Computed values

DFT (LDA) run on tetragonal AlAsGa₄Sb₄ (space group I4̄m2, no. 119) finished: formation enthalpy = -0.2 eV atom⁻¹
DFT-HSE06 run on monoclinic CaLaO₆SbZn (space group Cm, no. 8) finished: formation enthalpy = -2.4 eV atom⁻¹
DFT-r2SCAN run on monoclinic C₃Mn₈N (space group C2/m, no. 12) finished: density = 6.487 g/cm3, mean nearest-neighbour (NN) spacing = 1.957 Å, a-axis length = 9.055 Å, unit-cell edge length b = 5.794 Å, c-axis length = 6.558 Å, cell angle beta (conventional cell) = 133.3 deg
PET-MAD-S 1.6 (machine-learned potential) run on tetragonal BiOSbSr₄ (space group I4mm, no. 107) (remark: without LO-TO splitting) finished: ω_max(Γ) = 289 1/cm
DFT-r2SCAN run on triclinic calcium aluminum gallium oxide CaAl₂Ga₂O₇ (space group P1̄, no. 2) finished: low-frequency dielectric constant = 9
DFT-PBEsol run on Sc2AsTe (space group P63/mmc), -2% biaxial strain in the (0001) plane (remark: without LO-TO splitting) finished: ω_max(Γ) = 275 1/cm
r2SCAN+D3(BJ) run on rhombohedral barium osmium bismuth oxide Ba₂OsBiO₆ (space group R3̄, no. 148) (remark: not the ground state) finished: cell volume per atom = 15 Å³/atom
DFT-PBEsol run on tetragonal Nb-Mo compound Nb₅Mo (space group P4/mmm, no. 123) finished: electrical resistivity at 300 K = 14 uOhm cm